Computed values

When CuSb(11-21) [P63/mmc] is calculated with DFT-PBEsol, the surface energy is 0.7 J/m2.